DFT results

[r2SCAN with HSE06 band edges] WP2/AlGaN2(0001) Schottky junction (remark: this method failed its lab check): Schottky barrier height for electrons = 1.58 eV, Schottky barrier height for holes = 2.60 eV
[DFT-HSE06] tetragonal AgAlS2(110)/tetragonal ZnGeP2(110) interface, fit 2 (remark: this method missed its lab check): band offset VBM(AgAlS2) − VBM(ZnGeP2) = -1.11 eV, band offset CBM(AgAlS2) − CBM(ZnGeP2) = 0.21 eV
[r2SCAN+rVV10 with HSE06 band edges] tetragonal Cu2CdSnS4(001)/cubic Cu3VS4(100) interface: band offset VBM(Cu2CdSnS4) − VBM(Cu3VS4) = 0.39 eV, band offset CBM(Cu2CdSnS4) − CBM(Cu3VS4) = -0.55 eV
[r2SCAN with hybrid band edges] a-Hf0.8Al0.2O1.16N0.5/4H-SiC interface (remark: a learned potential made the glass): valence band offset (VBO, barrier for holes from 4H-SiC into Hf0.8Al0.2O1.16N0.5) = 1.125 eV
[HSE06+SOC] junction between InxAl1−xSb (x = 0.5625) and InxGa1−xSb (x = 0.1875) on a (110) InAs0.5625Sb0.4375 substrate: band offset CBM(In0.1875Ga0.8125Sb) − CBM(In0.5625Al0.4375Sb) = -0.649 eV, band offset VBM(In0.5625Al0.4375Sb) − VBM(In0.1875Ga0.8125Sb) = -0.156 eV, calculated band gap Eg of In0.5625Al0.4375Sb = 0.945 eV, calculated band gap Eg of In0.1875Ga0.8125Sb = 0.140 eV
[DFT-r2SCAN] selenium in gold: stacking-fault energy slope = -6.453 mJ/m² per at.%, solute-free stacking fault energy = 32.428 mJ/m², change in crystal volume due to one solute atom = 5.258 Å^3
[r2SCAN+rVV10 with HSE06 band edges] orthorhombic InS(100)/orthorhombic GdScO3(100) interface (remark: 4f levels left out): band offset VBM(InS) − VBM(GdScO3) = 0.98 eV, band offset CBM(InS) − CBM(GdScO3) = -3.42 eV
[r2SCAN+rVV10] rhombohedral InSe(0001)/cubic GeTe(111) junction: ideal work of separation (W_sep) = 0.36 J/m², shortest interatomic distance across the interface = 3.29 Å, dipole-induced potential shift at the interface = 0.12 eV
[HSE06+SOC] GaAs0.0625Sb0.9375/InAs0.9375Sb0.0625 on InAs(001): band offset CBM(InAs0.9375Sb0.0625) − CBM(GaAs0.0625Sb0.9375) = -0.801 eV, band offset VBM(GaAs0.0625Sb0.9375) − VBM(InAs0.9375Sb0.0625) = 0.465 eV, calculated band gap Eg of GaAs0.0625Sb0.9375 = 0.548 eV, calculated band gap Eg of InAs0.9375Sb0.0625 = 0.212 eV
[r2SCAN+rVV10 with HSE06 band edges] Cd(0001)/1L WSSe (S side down) contact (remark: this method failed a lab check: a barrier's change between two contacts, against spectra): Schottky barrier height for electrons = 0.247 eV, Schottky barrier height for holes = 1.683 eV
[r2SCAN+rVV10 with HSE06 band edges] tetragonal MgF2(101)/hexagonal WSe2(0001) interface: band offset VBM(MgF2) − VBM(WSe2) = -5.31 eV, band offset CBM(MgF2) − CBM(WSe2) = 2.91 eV
[r2SCAN+rVV10] TiN(001)–MoO2(010) (tugarinovite type) interface (remark: this method failed its lab check): separation work = 1.55 J/m², min(W_sep, 2γ_metal) = 1.55 J/m², contact angle (CA) = 98 deg
[DFT-HSE06] CoSi2(001)/Si(001) interface, sevenfold-coordinated structure, with Mo substituted for Co, 1.69·10¹⁴ at./cm² (remark: another sort of site lies lower; the contact is strongly strained; a lone dopant may differ; an idealized interface; the same calculation in r2SCAN failed its lab check): relative energy when substituting for Co in the first CoSi2 atomic layer (main interface site = 0) = 0.00 eV, E(interstitial at interface) − E(main interface site) = -0.20 eV, E(Co site, bulk CoSi2) − E(main interface site) = 0.68 eV
[r2SCAN+rVV10 with HSE06 band edges] triclinic HfZrO4(001) [baddeleyite (001)]/trigonal SrSb2O6(10-12) interface: band offset VBM(HfZrO4) − VBM(SrSb2O6) = 0.42 eV, band offset CBM(HfZrO4) − CBM(SrSb2O6) = 0.94 eV
[HSE06+SOC] junction between Si1−xGex (x = 0.125) and Si on a (001) Si0.96875Ge0.03125 substrate: band offset CBM(Si) − CBM(Si0.875Ge0.125) = -0.055 eV, band offset VBM(Si0.875Ge0.125) − VBM(Si) = 0.119 eV, calculated band gap Eg of Si0.875Ge0.125 = 1.038 eV, calculated band gap Eg of Si = 1.102 eV
[r2SCAN+rVV10 with HSE06 band edges] tetragonal Ca4As2O(001)/cubic SrSe(100) interface: band offset VBM(Ca4As2O) − VBM(SrSe) = 1.15 eV, band offset CBM(Ca4As2O) − CBM(SrSe) = 0.07 eV